Calculated properties

Formula & Symmetry & Case & Method & Result \\
\hline
LiSc2O3 & Cmmm & - & r2SCAN & formation energy -3.21 eV atom⁻¹ \\
InGeTe3 & R-3 & - & r2SCAN+rVV10 & density 5.95 g/cm3; signed distance to the hull of all other phases (positive above) -26 meV atom⁻¹; cohesive energy (E_coh) 3.11 eV atom⁻¹ \\
Tm₃Lu & P6₃/mmc & - & r2SCAN & volume per atom 30.4 Å^3/atom \\
Ti₅TaCo₄(110) & P4/mmm & - & r2SCAN & γ_surf 2.28 J m⁻² \\
SmRhSn(202̄1) & P6̄2m & - & r2SCAN & γ_surf 1.21 J m⁻² \\
Co2ZnSi & P4/mmm & - & r2SCAN & density 8.05 g/cm3; signed distance to the hull of all other phases (positive above) -4 meV atom⁻¹; cohesive energy (E_coh) 4.17 eV atom⁻¹; DOS at EF 0.24 per eV per atom \\
Ti₃MoGa₂(0001) & P3̄m1 & - & r2SCAN & γ_surf 2.20 J m⁻² \\
Mg3SbN & Pm-3m & (100) surface & r2SCAN & γ_surf 1.03 J m⁻² \\
Mg₃MnTe₄ & I4̄2m & - & r2SCAN & density 3.98 g/cm3; signed distance to the hull of all other phases (positive above) 11 meV atom⁻¹; cohesive energy (E_coh) 3.12 eV atom⁻¹ \\
ScAlSe₃ & Ama2 & - & HSE06 & computed direct band gap 2.39 eV \\
Cr₂C (dichromium carbide) & Pbcn & - & r2SCAN & net magnetic moment μ 0.00 Bohr magnetons per atom \\
LuCrO3 & Pnma & - & HSE06 & computed direct band gap 4.53 eV; computed electronic band gap Eg with SOC included 4.44 eV; density 8.60 g/cm3; signed distance to the hull of all other phases (positive above) -27 meV atom⁻¹ \\
magnesite (magnesium carbonate) & - & - & HSE06 & computed band-gap energy 7.18 eV \\
Zn₂Co₃O₈ & P6₃mc & - & r2SCAN & formation energy -1.29 eV atom⁻¹ \\
BaSrSiO₄ & P2₁/m & - & r2SCAN+rVV10 & density 4.85 g/cm3; signed distance to the hull of all other phases (positive above) 76 meV atom⁻¹; cohesive energy (E_coh) 6.20 eV atom⁻¹ \\
Sr₂HfRuO₆ & I4/m & - & r2SCAN & volume per atom 12.9 Å^3/atom \\